| compound | system | theory | remark | isotropic ⁶⁷Zn hyperfine coupling [MHz] | principal ⁶⁷Zn hyperfine value (smallest in size) [MHz] | principal ⁶⁷Zn hyperfine value (middle in size) [MHz] | principal ⁶⁷Zn hyperfine value (largest in size) [MHz] |
|---|---|---|---|---|---|---|---|
| gallium zinc oxide (amorphous, 5 Ga per 1 Zn) | Zn atom (neighbours O at 1.93, 1.96, 2.02 and 2.24 Å; nearest metal Ga at 2.89 Å; 4.42 Å from the defect) at an O vacancy holding one H (charge 0; as H on metal; the missing O was bonded to 3 Ga; nearest metals Ga at 1.9 Å, Ga at 1.9 Å, Ga at 2.0 Å, Ga at 3.6 Å and Zn at 3.7 Å) | HSE06 on r²SCAN geometries | not checked against measurements; a learned potential made the glass; the isotropic part lacks core polarization; this form is never the stable one in HSE06 | 15.0 | 14.2 | 14.3 | 16.6 |
| amorphous InGaZnO4 of low density (5.24 g/cm³) | Zn atom (neighbours O at 1.97, 1.99, 2.02 and 2.09 Å; nearest metal Ga at 2.92 Å; 3.9 Å from the defect) at an O vacancy (charge +1; the missing O was bonded to 1 In, 1 Ga and 1 Zn; nearest metals Ga at 1.6 Å, Zn at 2.4 Å, In at 3.3 Å, Zn at 3.3 Å and Zn at 3.4 Å) | LAK on r²SCAN geometries | not checked against measurements; a learned potential made the glass; the isotropic part lacks core polarization; this form is never the stable one in HSE06 | 13.3 | 12.6 | 13.3 | 13.8 |
| amorphous In-Ga-Zn-O (In:Ga:Zn = 5:1:6) | Zn atom (neighbours O at 1.89, 1.89 and 1.92 Å; H at 1.77 Å; nearest metal Zn at 2.79 Å; 1.77 Å from the defect) at interstitial H (charge 0; as H on metal; nearest metals Zn at 1.8 Å, Zn at 1.8 Å, Zn at 1.8 Å, In at 2.9 Å and Zn at 3.3 Å) | r2SCAN | a learned potential made the glass; the structure isn't a minimum in HSE06; the isotropic part lacks core polarization; this form is never the stable one in HSE06 | -25.7 | -15.0 | -24.8 | -37.3 |
| amorphous Ga-Zn oxide (Ga:Zn = 1:5) | Zn atom (neighbours O at 1.89, 1.89, 1.97 and 2.27 Å; nearest metal Zn at 2.52 Å; 2.69 Å from the defect) at an O vacancy (charge +1; the missing O was bonded to 1 Ga and 3 Zn; nearest metals Ga at 1.7 Å, Zn at 1.9 Å, Zn at 2.2 Å, Zn at 2.7 Å and Zn at 3.3 Å) | r2SCAN | not checked against measurements; a learned potential made the glass; the structure isn't a minimum in HSE06; the isotropic part lacks core polarization; this form is never the stable one in HSE06 | -6.7 | -6.2 | -6.7 | -7.2 |